r²SCAN gives amorphous Al0.8Ge0.2O1.6 on GaN (remark: a learned potential made the glass) a volumetric mass density of the gate dielectric of 3.21 g/cm3 and an insulator ε_∞ of 2.69.

r²SCAN gives the interface between a-Al0.8Sr0.2O1.4 and GaN (remark: a learned potential made the glass) a volumetric mass density of the gate dielectric of 3.07 g/cm3 and an insulator ε_∞ of 2.59.

r²SCAN gives the interface between a-Hf0.6La0.4O1.54N0.17 and GaN (remark: a learned potential made the glass) a volumetric mass density of the gate dielectric of 7.91 g/cm3 and an insulator ε_∞ of 4.41.

r²SCAN predicts that the interface between a-Ba0.6Zr0.4O1.4 and GaN (remark: a learned potential made the glass) has a volumetric mass density of the gate dielectric of 5.02 g/cm3 and an insulator ε_∞ of 3.52.

r²SCAN gives the interface between a-Nb0.7Si0.3O2.35 and 4H-SiC (remark: a learned potential made the glass) a volumetric mass density of the gate dielectric of 3.04 g/cm3 and an insulator ε_∞ of 3.16.

r²SCAN predicts that the interface between a-La2Si2O7 and 4H-SiC (remark: a learned potential made the glass) has a volumetric mass density of the gate dielectric of 4.48 g/cm3 and an insulator ε_∞ of 3.16.

r²SCAN gives the interface between a-Si0.9B0.1O1.95 and GaN (remark: a learned potential made the glass) a volumetric mass density of the gate dielectric of 2.23 g/cm3 and an insulator ε_∞ of 2.15.

r²SCAN predicts that the interface between a-La0.7Si0.3O1.65 and 4H-SiC (remark: a learned potential made the glass) has a volumetric mass density of the gate dielectric of 5.31 g/cm3 and an insulator ε_∞ of 3.63.

r²SCAN gives the interface between a-Y0.6Ge0.4O1.7 and GaN (remark: a learned potential made the glass) a volumetric mass density of the gate dielectric of 4.71 g/cm3 and an insulator ε_∞ of 3.37.

r²SCAN gives the interface between a-Sc0.9Ti0.1O1.55 and 4H-SiC (remark: a learned potential made the glass) a volumetric mass density of the gate dielectric of 3.58 g/cm3 and an insulator ε_∞ of 4.14.

r²SCAN gives the interface between a-Zr0.8Al0.2O1.9 and GaN (remark: a learned potential made the glass) a volumetric mass density of the gate dielectric of 4.82 g/cm3 and an insulator ε_∞ of 4.13.

r²SCAN gives the interface between a-Al0.6B0.4O0.91N0.39 and GaN (remark: a learned potential made the glass) a volumetric mass density of the gate dielectric of 2.41 g/cm3 and an insulator ε_∞ of 2.73.